Calculated properties

| Formula | Case | Functional | Remark | Result |
|---|---|---|---|---|
| second transition state in the aqueous cleavage of the Si-O bond of Si(OH)2-O in the ring Si(OH)2O(SiH2O)2 (a cluster model of strained SiO2) by water | 3 further explicit waters, in pure water, associative path; at this point: 2 H transfers | B3LYP-D4/C-PCM | - | d(Si–O) for the bond to the leaving group 1.679 angstrom; imaginary frequency magnitude 674 cm^-1 |
| SiF3N(CH3)2 adsorbed on the Si-terminated NiSi2(111) surface | - | rev-vdW-DF2 | this method missed its lab check on binding energies | free energy of adsorption with harmonic vibrational contributions at 200 °C and 10 Pa 0.79 eV; free energy of adsorption with harmonic vibrational contributions at 300 °C and 10 Pa 1.05 eV; free energy of adsorption with harmonic vibrational contributions at 400 °C and 10 Pa 1.30 eV |
| elementary step MoF5* + Zn* → MoF4* + ZnF* on Mo(110) | - | harmonic transition-state theory on optB88-vdW//rev-vdW-DF2 | the same calculation in rev-vdW-DF2 missed its lab check on barriers; only an estimate, as no saddle converged | log10 of the forward reaction rate per site in s⁻¹ at unit coverages and 200 °C 9.2; log10 of the forward reaction rate per site in s⁻¹ at unit coverages and 300 °C 9.7; log10 of the forward reaction rate per site in s⁻¹ at unit coverages and 400 °C 10.2; log10 of the reverse rate constant in s⁻¹ at 300 °C, per site at unit coverages 6.4 |
| layered hexagonal (held flat) GaN with Sc on 33.3% of the cation sites | clamped to the wurtzite phase's (0001) plane at +3% biaxial strain, one quasi-random Ga32Sc16N48 cell | DFT (PBEsol) | not checked against measurements | energy above the wurtzite film 158.8 meV per formula unit |
| Σ83 (735)[11-2] symmetric tilt grain boundary in diamond-cubic C | - | r2SCAN meta-GGA | - | distance from the centre of the largest interstitial void to the nearest atomic nucleus 1.84 angstrom |
| 4-layer stack of InSe in AbbA BccB CaaC BccB stacking | stacking notation starts at the bottom, capitals mark anions | rev-vdW-DF2 | not checked against measurements | interlayer distance between the facing atomic planes of layers 1 and 2 from the bottom 3.011 angstrom; interlayer distance between the facing atomic planes of layers 2 and 3 from the bottom 3.008 angstrom; interlayer distance between the facing atomic planes of layers 3 and 4 from the bottom 3.011 angstrom |
| the gas-phase reaction Si(NMe2)3(OEt) → Si(NMe2)2(OEt) + NMe2 | - | a collision-limit estimate on ωB97M(2)//PBE0-D3(BJ) | not checked against measurements | upper limit of log10 k∞ (k∞ in s⁻¹) at 200 °C -26.2; upper limit of log10 k∞ (k∞ in s⁻¹) at 300 °C -18.0; upper limit of log10 k∞ (k∞ in s⁻¹) at 400 °C -12.3 |
| wurtzite-type AlN with scandium substituted on 8.33% of the cation sites | 0 GPa, Al44Sc4N48 quasirandom supercell, single configuration | DFT (PBEsol) | - | static relative permittivity εr normal to c at constant strain 8.70; ε∥(0) for E ∥ c at fixed strain 10.67 |